CdMgCl4 in C2/m was studied in PBE+D3(BJ), where its lowest optical phonon at the zone centre (negative if imaginary) equals 69.93 cm⁻¹ and its mean electronic relative permittivity equals 3.181.